First-principles data

compound, case, functional, remark, optical (vertical) transition level ε_opt(+2→+1) with respect to the valence band maximum of amorphous Si3N4 [eV], Franck-Condon relaxation energy in charge state +1 after the vertical transition from +2 [eV], optical (vertical) transition level ε_opt(+1→+2) with respect to the valence band maximum of amorphous Si3N4 [eV], Franck-Condon relaxation energy in charge state +2 after the vertical transition from +1 [eV], configuration coordinate displacement ΔQ for the +2/+1 transition [amu^½ Å]
Si interstitial defect near the interface between SiO2 and the underlying Si3N4, "2.3 Å into the amorphous Si3N4 from interface 1, bonded to 2 N at charge +2, bonded to 1 N + 3 Si at charge -2", DFT-HSE06, one site in one model; the glass itself may hold the carrier; its rebonding leaves an atom further out short of a bond; not converged with the cell's size; this method missed its lab check, 2.11, 1.26, -0.43, 1.28, 3.0